Computed values

an unsupported (111) nanosheet comprising 5 cationic layers of orthorhombic Pca21-HfO2 (c as the polar axis, uptake of 3 NH3 per surface in a 45 Å² cell) was studied in r2SCAN+rVV10 (remark: not checked against measurements), where its energy of the parent bulk crystal relative to the bulk monoclinic (P21/c) phase equals 44.8 meV per cation.

a freestanding (112)-oriented tetragonal ZrO2 (P42/nmc) thin film with a thickness of 8 cation layers (planes indexed using lattice constants 3.6, 3.6, 5.2 Å, after adsorption of 4 H2O on each face of the 37 Å² cell) was studied in LDA on r2SCAN+rVV10 geometries (remark: not checked against measurements), where its energy of the parent bulk crystal relative to the bulk monoclinic (P21/c) phase equals 54.7 meV per cation.

an unsupported (011) nanosheet comprising 8 cationic layers of orthorhombic Pca21-Hf0.5Zr0.5O2 (polar c axis, alternating Hf and Zr planes, 1×2 supercell, 1 F⁻ adsorbed on the positive surface and 1 O replaced by F on the negative surface per 75 Å² cell) was studied in r2SCAN+rVV10 (remark: not checked against measurements), where its energy of the parent bulk crystal relative to the bulk monoclinic (P21/c) phase equals 38.7 meV per cation and its vacuum-level shift on going from the negatively to the positively polarised face equals -0.22 eV.